Simulation summary

1. GeHf4N2P in P-6m2, (11-20) slab, 8.2 Å slab: v2-sregTM electronic DOS in a window of about ±0.2 eV centered on the Fermi energy 0.490 states/eV per atom
2. AsGa4In2P5 in P3m1, lead-for-gallium substitution (site 2 of 4), x_Pb = 6.25%: revPBE0 (remark: doubtful: the run may have ended in a false, metastable or unconverged electronic or spin state) computed widest DOS gap near the Fermi level EF 0.489 eV, computed HOMO-LUMO gap 0.000 eV, total spin moment per cell 0.000 μB, maximum spin magnetic moment on a single atom 0.000 μB
3. Pt9Sc2Zn in P4/mmm: r2SCAN+SOC electronic DOS in a window of about ±0.4 eV centered on the Fermi energy 0.655 states/eV per atom
4. GaSb in I-4m2, (100) slab, 13.6 Å slab: vdW-DF3-opt2 (remark: doubtful: it includes the strain energy of another functional's geometry) surface energy σ 0.56 J m-2